crystal; symmetry; method; electron effective mass m* [m₀]
Zn2VN3; Cmc21; HSE06 with spin-orbit coupling where it matters, over all directions; 0.82
Mg2CdZnS4; I-42m; r2SCAN, without spin-orbit coupling, over all directions; 0.25